{"formula": "LiMnP", "sg": "Pnma", "experimental value": "LiMnP (LiMnP type, P4/nmm): density 3.05 g/cm³ (measured density)", "xc": "hybrid DFT (HSE06)", "computed min. direct gap [eV]": 1.77, "theoretical density [g/cm^3]": 3.20}
{"formula": "LaAcF6", "sg": "Pmmn", "xc": "r2SCAN+rVV10", "computed min. direct gap [eV]": 6.71}
{"formula": "EuBeF4", "sg": "Cmcm", "xc": "DFT (PBE)", "average volume per atom [Å3/atom]": 15.7}
{"formula": "BeSc2S4", "sg": "Pnma", "xc": "DFT (r2SCAN)", "average volume per atom [Å3/atom]": 19.5}
{"formula": "Rb4Mn3F12", "sg": "Cmmm", "xc": "r2SCAN+U", "computed band-gap energy [eV]": 1.45}
{"formula": "MgBeGa2Te5", "sg": "P1", "xc": "DFT (r2SCAN)", "net magnetization [μB per atom]": 0.00}
{"formula": "Rb2NbHO3", "sg": "I4mm", "xc": "DFT (r2SCAN)", "theoretical density [g/cm^3]": 4.46}
{"formula": "Sb2HCl5", "sg": "Pm", "xc": "r2SCAN+D4", "enthalpy of formation [eV/atom]": -0.84}